Task: estimate the DD-RSH-CAM result for a Mo_Sn center in pyrite-type tin dioxide (#205) (12.5% Mo) (remark: doubtful).
Answer: calculated largest gap near E_F 1.796 eV and calculated highest occupied to lowest unoccupied eigenvalue gap 1.796 eV
Experiment gives undoped SnO2 (tetragonal) a band gap of 3.6 eV (bulk value).